| crystal | case | method | result |
|---|---|---|---|
| the third intermediate in the aqueous cleavage of the Ge-O bond of GeF3-OSiH3 (a cluster model of SiGe's oxide) by HF with H3O⁺ | 3 further explicit waters, etchant at 1 mol/L, its parts already together, associative path; at this point: adduct | B3LYP-D4/C-PCM | Ge–O_LG distance (LG: leaving group) 1.978 angstrom |
| the third intermediate in the aqueous cleavage of the Ge-O bond of Ge(OH)2F-OGe(OH)3 (a cluster model of GeO2) by F⁻ | 3 further explicit waters, etchant at 1 mol/L, associative path; at this point: adduct | B3LYP-D4/C-PCM | Ge–O_LG distance (LG: leaving group) 2.249 angstrom |
| second transition state in the aqueous cleavage of the Ge-O bond of Ge(OH)3-OH by H2O2 (keeping its O-O bond) | 3 further explicit waters, etchant at 1 mol/L, associative path; at this point: H transfer | B3LYP-D4/C-PCM | Ge–O_LG distance (LG: leaving group) 1.917 angstrom; magnitude of the imaginary wavenumber 448 cm⁻¹ |
| third intermediate in the aqueous cleavage of the Ge-O bond of Ge(OH)F2-OGe(OH)3 (a cluster model of GeO2) by OH⁻ | 3 further explicit waters, etchant at 1 mol/L, associative path; at this point: adduct | B3LYP-D4/C-PCM | Ge–O_LG distance (LG: leaving group) 1.791 angstrom |